First-principles data

According to r2SCAN, Ti4TaN4 (I4/m) has a magnetic moment of 0.00 μB per atom.
According to r2SCAN, orthorhombic ordered Mg$_{0.5}$Cd$_{0.5}$O (Pna2$_1$, No. 33) has a magnetic moment of 0.00 μB per atom.
According to r2SCAN, monoclinic Nd$_5$Co$_2$O$_{12}$ (C2/m, No. 12) (remark: 4f moments left out; the magnetic order is undecided) has a magnetic moment of 0.16 μB per atom.
According to r2SCANh, Li2SnSiS4 (Cm) has a magnetic moment of 0.00 μB per atom.